DFT results

crystal	space group	case	theory	remark	result
NiSi (nickel monosilicide)	No. 62	substrate-free layer, 1.28 nm thick, parallel to the (100) plane, slab of 20 atomic layers cleaved to leave Si 0.87 Å above the underlying Ni plane on each face, upper face carrying an ordered array of 5.4 N adatoms per nm²	DFT (r2SCAN)	partly reconstructed from the ideal cut; magnetic here, unlike the bulk, perhaps spuriously; functionals differ widely on its moments	density of states at the Fermi energy per conductor atom 0.410 states/(eV atom)
Ru₃₅Mo₆₅ in amorphous form	-	structure obtained by quenching the liquid	LDA on PBEsol geometries	not fully relaxed; a learned potential made the glass	electronic density of states at the Fermi energy 0.92 states/(eV atom)
CoSi (cobalt monosilicide)	No. 198	carbon atoms inserted at random interstitial positions, 12.0 defects per 100 lattice sites, initialized ferromagnetically	r2SCAN on PBEsol geometries	the interstitials may not be on their most stable site; the lattice partly rebuilt itself on relaxing; a cell changed shape, which a film might not allow; not fully relaxed; this functional tends to overestimate metals' moments	N(EF) 0.33 states/(eV atom)
Mo (molybdenum)	No. 229	random substitution of molybdenum by magnesium, 3.0 defects per 100 lattice sites	DFT-PBEsol	-	N(EF) 0.54 states/(eV atom)
Al₂Sc	No. 227	substrate-free layer, 2.4 nm thick, parallel to the (111) plane, 21-atomic-layer slab, Al-terminated on both sides, unrelaxed spacing of 1.64 Å to the subsurface Sc layer	DFT (r2SCAN)	-	N(EF) 0.570 states/(eV atom)
Ni₃₆Al₅₄N₁₀ in amorphous form	-	structure obtained by quenching the liquid	r2SCAN on PBEsol geometries	a learned potential made the glass	electronic density of states at the Fermi energy 0.30 states/(eV atom)
Au (gold)	No. 225	substrate-free layer, 1.19 nm thick, parallel to the (111) plane, thickness: 5 atomic layers, adsorbate: O (ordered, top side only), coverage: 6.8 atoms/nm²	DFT (r2SCAN)	partly reconstructed from the ideal cut; the adsorbed layer is unstable against desorbing as molecules	density of states at the Fermi energy per conductor atom 0.321 states/(eV atom)
TiSi₂ (titanium disilicide)	No. 70	random substitution of silicon by chlorine, 6.2 defects per 100 lattice sites, i.e. 9% of the Si sublattice	DFT-PBEsol	-	N(EF) 0.36 states/(eV atom)